Simulation summary

Within rev-vdW-DF2, Al(CH3)3Cl on the (100) surface of rhodium is found to have a net Bader charge on the adsorbate of -0.19 e, a work function change on adsorption (one adsorbate per 1.16 nm²) of -0.58 eV and a highest harmonic wavenumber of the adsorbate of 3022 cm-1.
Within HISS, a B_Si-Mg_Si pair in 4H-SiC (kk configuration on Si sites, total magnetic moment 1 μ_B for q = -2 and 0 μ_B for q = -3, metastable configuration for q = -3) (remark: the pair isn't bound at some charges; such values missed their lab check) is found to have a vertical emission energy if radiative (electron capture at charge -2) of 0.71 eV, a vertical photoionization energy (electron release from charge -3) of 1.70 eV, a vertical emission energy if radiative (hole capture at charge -3) of 1.98 eV and a vertical photoionization energy (hole release from charge -2) of 2.97 eV.
a substrate-free TiO2 film (tetragonal rutile, P42/mnm) with (110) orientation and 6 layers of cations (2×1 cell, bare, 1 Ge_Ti per 38 Å² cell, dopants in the outermost cation layer) was studied in r2SCAN+rVV10 (remark: not checked against measurements), where its solution energy (taking up rutile GeO2 and giving off rutile TiO2) equals 0.255 eV per Ge and its change on doping in the vacuum-level step (face near the dopants minus far face) equals 0.02 eV.
An O atom (bonded to 3 In; 2.43 Å from the defect) at an O vacancy with one H 2.6 Å away (charge -1; as H on metal; the missing O was bonded to 3 In; the metals nearest to the vacant site are In at 1.6 Å, In at 2.2 Å, In at 2.5 Å, In at 2.8 Å and Ga at 3.0 Å) in amorphous In-Ga oxide (In:Ga = 3:1) was studied in DFT-r2SCAN (remark: such values missed their lab check; a learned potential made the glass; it may ionize in a larger cell; metals trap two of the electrons, and in HSE06 such forms are almost never as stable as charge +1), where its quadrupole coupling C_Q of ¹⁷O equals 5.92 MHz and its field-gradient asymmetry η equals 0.57.
(CH3)3CN-precovered Mo(321) (3.0 (CH3)3CN per nm²) with adsorbed H2 (A = 1.67 nm²) was studied in r2SCAN+rVV10//rev-vdW-DF2 (remark: the same calculation in rev-vdW-DF2 missed its lab check on clean surfaces; the layer rearranges into a higher form than its reference, and a lower one may exist; an adsorbed state may be short-lived; it may split as it lands; the layer has a lower arrangement that the search missed; the search may have missed a lower arrangement of the layer), where its adsorption energy (negative if bound) equals -0.28 eV.
aqueous [Ir(C2O4)(H2O)4]⁺ (octahedral, singlet, ligand bound by 2 carboxyl O; ligand, in any protonation state: oxalate) was studied in B3LYP-D4/C-PCM with no outer waters, where its highest harmonic wavenumber equals 3770 cm-1.
Within DFT-r2SCAN, B-segregated Ir(111)/wz-AlN(000-1) coincidence interface, N-terminated (1 solute per 0.77 nm², 4:3 surface unit cell match, twist angle 30°, AlN strain 1% and 1%) (remark: not checked against measurements; an idealized interface, with no sites tried inside the AlN; the fracture surfaces are metastable) is found to have a free-surface segregation energy from an interstitial site in bulk Ir (negative if bound) (solute on the Ir fracture surface) of -2.10 eV.
Within ωB97M-V//r2SCAN+rVV10, the ligand transfer F* + Si(CH3)4 → CH3* + SiF(CH3)3, which hands CH3 to a top Y atom (originally bonded to 8 F) on YF3 (010) (cell area 1.66 nm²) (remark: r2SCAN+rVV10 missed its lab check on barriers) is found to have an activation barrier (from the adsorbed state) of 2.26 eV, a transition-state energy (relative to the separated reactants) of 1.81 eV, a reverse barrier (from the adsorbed products) of 1.32 eV and an overall barrier (largest rise from any state to a later one, desorption included) of 2.26 eV.